Calculated properties

Crystal, Space group, System, Method, Remark, E_vac − E_VBM [eV]
Al2Te3, Cc, "(010) surface, 19.0 Å film", LDA, -, 5.0
orthorhombic TeO2, "Fdd2, orthorhombic", "(010) slab, 10.6-Å-thick slab", r2SCAN+rVV10, -, 6.1
monoclinic K3Sb2, "C2/c, monoclinic", "(110) slab, 6.4-Å-thick slab", sX-LDA, doubtful: this k-mesh is coarse for a metal, 1.9
trigonal Pb5SnS4Se2, "P-3m1, trigonal", "(10-10) slab, 3.6-Å-thick slab", HSE, -, 4.5
orthorhombic Ga2SeS, "Pmn21, orthorhombic", "isolated sheet, number of layers: 2", r2SCAN+D3(BJ), -, 5.9
monoclinic LaTeO4F, "C2/m, monoclinic", "(110) slab, 11.8-Å-thick slab", HISS, -, 10.8
monoclinic SnGeS2Se2, "P21/m, monoclinic", "isolated sheet, number of layers: 3", rVV10, doubtful, 6.3
Cs2PdTe2, Immm, "(010) surface, 8.2 Å film", GGA-PBEsol, -, 3.8
Li2PdI6, -, isolated sheet, GGA-PBEsol, -, 6.0
TcP3, Pnma, "(010) surface, 4.6 Å film", r²SCAN, -, 4.4
tetragonal CaBi2F8, "I4/mmm, tetragonal", "(101) slab, 10.0-Å-thick slab", MS0, -, 8.0
trigonal In5AlAs6, "P31m, trigonal", "(10-10) slab, 19.1-Å-thick slab", HSE, -, 5.3
orthorhombic Ag2TeS2Se, "Cmc21, orthorhombic", "(010) slab, 8.4-Å-thick slab", optB88-vdW, -, 5.5
Fr2Se3, Cmc21, "(110) surface, 13.0 Å film", r²SCAN, -, 3.8
Zn2NBr, Pna21, "(100) surface, 12.4 Å film", vdW-DF-cx, -, 5.6
tetragonal Ba2ThS6, "P42/nmc, tetragonal", "(100) slab, 5.5-Å-thick slab", HSE, -, 5.1